First-principles data

Crystal	Symmetry	Case	Theory	Remark	Result
Ta₃Mo	P2₁/m, No. 11	(010) surface plane, 6.9 Å thick film	BEEF-vdW	doubtful: it includes the strain energy of another functional's geometry	surface energy σ 2.70 J m-2
HfNi4Si2	P42/mnm	Ga substituting for Si, 1 in 8	hybrid DFT (HSE06)	-	electronic DOS in a window of about ±0.4 eV centered on the Fermi energy 0.503 states/eV per atom
NaLaSe2	R-3m	(11-20) surface, 13.0 Å film	TASK	-	E_vac − E_CBM 1.55 eV
SrCaNb₂O₆	I-42m, No. 121	-	vdW-DF-C09	-	computed energy gap 0.00 eV
TiSi₅C₆	R3, No. 146	neutral silicon monovacancy (site 1 of 3), vs. pure elements, 48 atoms/cell	DFT (r2SCAN)	-	E_form 7.60 eV
Ni₅GaSe₈	I-4m2, No. 119	-	MGGAC	-	electronic DOS in a window of about ±0.4 eV centered on the Fermi energy 0.634 states/eV per atom
La₃LuO₆	Cm, No. 8	-	PBEsol+D3(BJ)	doubtful: it includes the strain energy of another functional's geometry	mixing energy relative to Lu₂O₃ and La₂O₃ in the P-3m1 structure 33.43 meV/atom
K₃InBr₄	I4/mmm, No. 139	-	DFT (r2SCAN)	-	formation energy per atom -1.76 eV per atom
WReS4	Pmmn	sheet, 2 layers	DFT (r2SCAN)	-	workfunction 4.39 eV
Zr₅Te₄	I4/m, No. 87	-	hybrid DFT (HSE06)	doubtful: it includes the strain energy of another functional's geometry	formation energy per atom -0.99 eV per atom
Sr₃CaIrO₆	R-3c, No. 167	nitrogen on the oxygen site, 1 of 24 replaced	DFT (r2SCAN)	-	M_tot per cell 5 μB; largest local spin magnetic moment μ_spin 0.665 μB
ordered Cd₀.₅Zn₀.₅O	R3m, No. 160	selenium on the oxygen site (next to 3 Cd and 1 Zn), 1 of 16 replaced	DFT (r2SCAN)	-	substitutional energy 2.81 eV